Formula, Space group, Case, Method, Result
CaCu6Si2, P4/mmm, -, PET-OMAD-S (machine-learned potential), formation energy from the elements -0.23 eV atom⁻¹
Ag3Al2Cu, Amm2, -, SevenNet-l3i5 (machine-learned potential), V/N 16.0 Å^3/atom
NaCuS, P63/mmc, -, DFT (PBEsol), electron effective mass 0.09 m_e
NbAs (niobium monoarsenide), I41md, under +1.12% shear between [001] and [110], HISS, E_strain 0.424 meV atom⁻¹; τ_shear 0.806 GPa
F6InVZn, P312, "collinear AFM, moments changing sign from one (0001) plane to the next", HSE06 hybrid DFT, largest atomic spin magnetic moment 1.885 μ_B
β-PbO, Pbcm, -, r2SCAN+rVV10, d_max from O to its first coordination shell 2.470 Å
KNaRbSb, P63mc, -, PET-MAD-S 1.6 (machine-learned potential), V/N 39.9 Å^3/atom
Ba3Pd4SrTe4, C2, +0.75% isotropic strain within the (010) plane, r2SCAN meta-GGA, d_max from Te to its first coordination shell 2.730 Å; ε_⊥ (normal to the (010) plane) -0.562 %